amorphous In-Zn mixed oxide with a molar In-to-Zn ratio of 2:1, In atom (with a share of the trapped electrons; neighbours O at 2.19, 2.20, 2.30, 2.32 and 2.32 Å; nearest metal In at 3.04 Å; 2.42 Å from the defect) at interstitial H (charge -1; as a hydroxyl; nearest metals In at 2.3 Å, Zn at 2.3 Å, In at 2.4 Å, In at 2.5 Å and In at 2.9 Å) by DFT-r2SCAN (remark: such values missed their lab check, which had only other elements; a learned potential made the glass; it may ionize in a larger cell; metals trap two of the electrons, and in HSE06 such forms are almost never as stable as charge +1; includes a lasting rearrangement of the glass; the sign means little, as η is near 1) -> quadrupole coupling C_Q of ¹¹⁵In 152 MHz, field-gradient asymmetry η 0.81
amorphous InGaZnO4 (cooled at 3 K/ps), In atom (neighbours O at 2.00, 2.06 and 2.23 Å; H at 1.83 Å; nearest metal Zn at 3.24 Å; 1.83 Å from the defect) at an O vacancy holding one H (charge +1; as H on metal; the missing O was bonded to 2 In and 1 Zn; nearest metals Zn at 2.1 Å, In at 2.1 Å, In at 2.1 Å, Ga at 3.0 Å and Zn at 3.5 Å) by DFT-r2SCAN (remark: such values missed their lab check, which had only other elements; a learned potential made the glass) -> quadrupole coupling C_Q of ¹¹⁵In -346 MHz, field-gradient asymmetry η 0.73
amorphous In-Ga-Zn oxide (In:Ga:Zn = 2:1:1), In atom (with a share of the trapped electrons; neighbours O at 2.14, 2.18, 2.18 and 2.35 Å; nearest metal In at 2.80 Å; 4.04 Å from the defect) at interstitial H (charge -1; as a hydroxyl; nearest metals In at 2.6 Å, In at 2.7 Å, Zn at 2.8 Å, Ga at 2.8 Å and Zn at 3.2 Å) by DFT-r2SCAN (remark: such values missed their lab check, which had only other elements; a learned potential made the glass; it may ionize in a larger cell; metals trap two of the electrons, and in HSE06 such forms are almost never as stable as charge +1) -> quadrupole coupling C_Q of ¹¹⁵In -207 MHz, field-gradient asymmetry η 0.76
In₂O₃ (amorphous), In atom (neighbours O at 2.09, 2.11, 2.18, 2.26 and 2.47 Å; H at 1.83 Å; nearest metal In at 3.09 Å; 1.83 Å from the defect) at an O vacancy holding two H (charge 0; as two H on metals; the missing O was bonded to 4 In; nearest metals In at 1.8 Å, In at 2.4 Å, In at 2.5 Å, In at 3.1 Å and In at 3.7 Å) by HSE06 on r2SCAN geometries (remark: such values missed their lab check, which had only other elements; a learned potential made the glass) -> quadrupole coupling C_Q of ¹¹⁵In 277 MHz, field-gradient asymmetry η 0.84
amorphous In-Ga-Zn-O (In:Ga:Zn = 2:3:1), In atom (bonded to 5 O at 2.05 to 2.36 Å), quenched structure 1, no defects by LAK on r2SCAN geometries (remark: such values missed their lab check, which had only other elements; a learned potential made the glass) -> quadrupole coupling C_Q of ¹¹⁵In -254 MHz
amorphous In-Ga-Zn-O (In:Ga:Zn = 1:3:2), In atom (bonded to 5 O; to 6 O without the defect; 2.58 Å from the defect) at an O vacancy holding one H (charge +1; as H on metal; the missing O was bonded to 1 In, 1 Ga and 1 Zn; nearest metals Zn at 1.7 Å, Ga at 2.0 Å, In at 2.6 Å, Ga at 3.1 Å and Ga at 3.2 Å) by LAK on r2SCAN geometries (remark: such values missed their lab check, which had only other elements; a learned potential made the glass) -> quadrupole coupling C_Q of ¹¹⁵In -146 MHz
amorphous In-Ga-Zn oxide (In:Ga:Zn = 2:1:3), In atom (bonded to 7 O; 3.86 Å from the defect) at interstitial H (charge -1; as H on metal; nearest metals Zn at 1.6 Å, Zn at 1.9 Å, Zn at 2.1 Å, Zn at 2.3 Å and Zn at 3.0 Å) by DFT-r2SCAN (remark: such values missed their lab check, which had only other elements; a learned potential made the glass; usually not the lowest form at this charge) -> quadrupole coupling C_Q of ¹¹⁵In 198 MHz, field-gradient asymmetry η 0.78
amorphous In-Ga-Zn-O (In:Ga:Zn = 1:1:2), In atom (bonded to 5 O at 2.09 to 2.16 Å), quenched structure 4, no defects by LAK on r2SCAN geometries (remark: such values missed their lab check, which had only other elements; a learned potential made the glass) -> quadrupole coupling C_Q of ¹¹⁵In 292 MHz
amorphous In-Ga-Zn oxide (In:Ga:Zn = 3:1:1), In atom (bonded to 5 O and 1 H; to 6 O without the defect; 2.01 Å from the defect) at an O vacancy holding one H (charge -1; as H on metal; the missing O was bonded to 2 In and 1 Zn; nearest metals In at 1.6 Å, In at 2.1 Å, In at 2.2 Å, Zn at 2.6 Å and Zn at 3.1 Å) by DFT-r2SCAN (remark: such values missed their lab check, which had only other elements; a learned potential made the glass; it may ionize in a larger cell; metals trap two of the electrons, and in HSE06 such forms are almost never as stable as charge +1) -> quadrupole coupling C_Q of ¹¹⁵In -172 MHz, field-gradient asymmetry η 0.59
amorphous In-Ga-Zn-O (In:Ga:Zn = 3:1:2), In atom (bonded to 5 O at 2.04 to 2.26 Å), quenched structure 4, no defects by HSE06 on r2SCAN geometries (remark: such values missed their lab check, which had only other elements; a learned potential made the glass; the sign means little, as η is near 1) -> quadrupole coupling C_Q of ¹¹⁵In 238 MHz
amorphous In-Ga-Zn-O (In:Ga:Zn = 2:1:2), In atom (bonded to 5 O at 2.04 to 2.36 Å), quenched structure 3, no defects by HSE06 on r2SCAN geometries (remark: such values missed their lab check, which had only other elements; a learned potential made the glass) -> quadrupole coupling C_Q of ¹¹⁵In -206 MHz
amorphous In-Ga-Zn-O (In:Ga:Zn = 1:3:6), In atom (bonded to 5 O; to 6 O without the defect; 3.67 Å from the defect) at an O vacancy holding two H (charge 0; as two H on metals; the missing O was bonded to 1 In, 1 Ga and 2 Zn; nearest metals Ga at 1.8 Å, Zn at 1.8 Å, Zn at 2.5 Å, In at 2.9 Å and Zn at 3.5 Å) by LAK on r2SCAN geometries (remark: such values missed their lab check, which had only other elements; a learned potential made the glass; includes a lasting rearrangement of the glass) -> quadrupole coupling C_Q of ¹¹⁵In 249 MHz
amorphous In-Ga-Zn-O (In:Ga:Zn = 5:1:6), In atom (with a share of the trapped electrons; neighbours O at 2.07, 2.11 and 2.14 Å; H at 2.40 Å; nearest metal In at 2.79 Å; 2.09 Å from the defect) at an O vacancy holding one H (charge -1; as H on metal; the missing O was bonded to 2 In and 2 Zn; nearest metals Zn at 2.0 Å, Zn at 2.1 Å, In at 2.1 Å, In at 2.3 Å and In at 3.7 Å) by LAK on r2SCAN geometries (remark: such values missed their lab check, which had only other elements; a learned potential made the glass; metals trap two of the electrons, and in HSE06 such forms are almost never as stable as charge +1; includes a lasting rearrangement of the glass) -> quadrupole coupling C_Q of ¹¹⁵In -286 MHz, field-gradient asymmetry η 0.20
amorphous In-Ga-Zn-O (In:Ga:Zn = 4:2:3), In atom (neighbours O at 2.07, 2.12, 2.18 and 2.19 Å; H at 1.78 Å; nearest metal Zn at 3.20 Å; 1.78 Å from the defect) at interstitial H (charge -1; as H on metal; nearest metals In at 1.8 Å, Zn at 1.8 Å, Ga at 2.8 Å, In at 2.9 Å and Zn at 3.0 Å) by HSE06 on r2SCAN geometries (remark: such values missed their lab check, which had only other elements; a learned potential made the glass; usually not the lowest form at this charge; the sign means little, as η is near 1) -> quadrupole coupling C_Q of ¹¹⁵In -228 MHz, field-gradient asymmetry η 0.95
amorphous In-Ga mixed oxide with a molar In-to-Ga ratio of 3:1, In atom (bonded to 5 O; 3.77 Å from the defect) at an O vacancy holding two H (charge +2; as one H on metal and a hydroxyl; the missing O was bonded to 2 In and 2 Ga; nearest metals Ga at 2.0 Å, In at 2.2 Å, Ga at 2.2 Å, In at 2.7 Å and Ga at 3.4 Å) by DFT-r2SCAN (remark: such values missed their lab check, which had only other elements; a learned potential made the glass; the sign means little, as η is near 1) -> quadrupole coupling C_Q of ¹¹⁵In 215 MHz, field-gradient asymmetry η 0.94
amorphous In-Zn mixed oxide with a molar In-to-Zn ratio of 1:1, In atom (with a share of the trapped electrons; neighbours O at 2.22, 2.33 and 2.38 Å; nearest metal Zn at 3.20 Å; 1.74 Å from the defect) at an O vacancy (charge 0; the missing O was bonded to 2 In and 1 Zn; nearest metals In at 1.7 Å, Zn at 2.0 Å, In at 2.2 Å, In at 3.1 Å and Zn at 3.8 Å) by DFT-r2SCAN (remark: such values missed their lab check, which had only other elements; a learned potential made the glass) -> quadrupole coupling C_Q of ¹¹⁵In -247 MHz, field-gradient asymmetry η 0.63
amorphous In-Zn mixed oxide with a molar In-to-Zn ratio of 1:2, In atom (bonded to 3 O and 2 H; to 5 O without the defect; 1.86 Å from the defect) at an O vacancy holding two H (charge 0; as two H on metals; the missing O was bonded to 4 In; nearest metals In at 2.3 Å, In at 2.6 Å, In at 2.6 Å, In at 2.8 Å and Zn at 3.0 Å) by LAK on r2SCAN geometries (remark: such values missed their lab check, which had only other elements; a learned potential made the glass) -> quadrupole coupling C_Q of ¹¹⁵In -186 MHz
amorphous In-Ga-Zn oxide (In:Ga:Zn = 3:2:1), In atom (bonded to 5 O; 3.06 Å from the defect) at interstitial H (charge -1; as a hydroxyl; nearest metals Ga at 2.4 Å, In at 2.8 Å, In at 2.9 Å, In at 3.1 Å and Ga at 3.1 Å) by LAK on r2SCAN geometries (remark: such values missed their lab check, which had only other elements; a learned potential made the glass; metals trap two of the electrons, and in HSE06 such forms are almost never as stable as charge +1; includes a lasting rearrangement of the glass) -> quadrupole coupling C_Q of ¹¹⁵In -184 MHz
amorphous In-Ga-Zn-O (In:Ga:Zn = 4:1:1), In atom (bonded to 6 O at 2.09 to 2.34 Å), quenched structure 3, no defects by HSE06 on r2SCAN geometries (remark: such values missed their lab check, which had only other elements; a learned potential made the glass) -> quadrupole coupling C_Q of ¹¹⁵In -220 MHz
amorphous In-Ga-Zn-O (In:Ga:Zn = 5:1:3), In atom (bonded to 5 O and 1 H; to 5 O without the defect; 1.91 Å from the defect) at interstitial H (charge -1; as H on metal; nearest metals In at 1.9 Å, In at 1.9 Å, In at 2.5 Å, In at 2.8 Å and Zn at 3.3 Å) by LAK on r2SCAN geometries (remark: such values missed their lab check, which had only other elements; a learned potential made the glass; usually not the lowest form at this charge) -> quadrupole coupling C_Q of ¹¹⁵In 170 MHz
amorphous In-Ga-Zn-O (In:Ga:Zn = 10:1:1), In atom (bonded to 6 O; 3.87 Å from the defect) at an O vacancy holding two H (charge +2; as one H on metal and a hydroxyl; the missing O was bonded to 3 In and 1 Zn; nearest metals In at 1.9 Å, In at 2.3 Å, Zn at 2.6 Å, In at 2.8 Å and In at 3.4 Å) by DFT-r2SCAN (remark: such values missed their lab check, which had only other elements; a learned potential made the glass) -> quadrupole coupling C_Q of ¹¹⁵In -348 MHz, field-gradient asymmetry η 0.24
amorphous In-Ga-Zn-O (In:Ga:Zn = 1:4:1), In atom (bonded to 5 O; 3.08 Å from the defect) at an O vacancy holding one H (charge -1; as H on metal; the missing O was bonded to 3 Ga; nearest metals Ga at 1.5 Å, Ga at 1.6 Å, Ga at 2.1 Å, Ga at 2.7 Å and Ga at 3.4 Å) by DFT-r2SCAN (remark: such values missed their lab check, which had only other elements; a learned potential made the glass; metals trap two of the electrons, and in HSE06 such forms are almost never as stable as charge +1) -> quadrupole coupling C_Q of ¹¹⁵In 292 MHz, field-gradient asymmetry η 0.35
amorphous In-Ga mixed oxide with a molar In-to-Ga ratio of 2:1, In atom (bonded to 5 O; to 6 O without the defect; 2.69 Å from the defect) at an O vacancy (charge +2; the missing O was bonded to 2 In and 2 Ga; nearest metals Ga at 2.2 Å, In at 2.6 Å, In at 2.7 Å, Ga at 2.7 Å and Ga at 3.4 Å) by HSE06 on r2SCAN geometries (remark: such values missed their lab check, which had only other elements; a learned potential made the glass) -> quadrupole coupling C_Q of ¹¹⁵In -199 MHz
amorphous In-Ga oxide (In:Ga = 1:1), In atom (bonded to 6 O at 2.11 to 2.24 Å), defect-free, quenched sample 2 by r2SCAN with semicore states (remark: such values missed their lab check, which had only other elements; a learned potential made the glass) -> quadrupole coupling C_Q of ¹¹⁵In -110 MHz